Calculated properties

Formula  Method  Remark  Result
Pm-3m TaIr3(100) on Cm B4C(010)  r2SCAN+rVV10  this method failed a lab check: work of separation  work of separation (WoS) 4.62 J m-2
Ti3SiC2/CdS (0001) metal-semiconductor junction  r2SCAN with HSE06 band edges  this method failed a lab check: a barrier's change between two contacts on one III–V crystal; this method failed a lab check: a barrier's change between two nitrides or other such compounds on Si or Ge  n-SBH 0.10 eV; p-SBH 2.06 eV
Si0.09375Ge0.90625/ZnS0.5Se0.125Te0.375 on Ge(110)  HSE06 with spin–orbit coupling  this method failed a lab check: barrier for electrons  conduction band offset (ZnS0.5Se0.125Te0.375 relative to Si0.09375Ge0.90625) 0.275 eV
YGa2 on Ge(110)  r2SCAN with HSE06 band edges  this method failed its lab check  n-SBH 0.46 eV; p-SBH 0.19 eV